{"formula": "Ga3AlPAs3", "sg": "No. 25", "case": "-3% uniaxial strain along [100]", "xc": "DFT-HSE06", "volume [Å³/atom]": 21.8}
{"formula": "FeTi2Si2", "sg": "No. 12", "case": "-2% biaxial strain in the (001) plane", "xc": "DFT-r2SCAN", "volume [Å³/atom]": 13.5}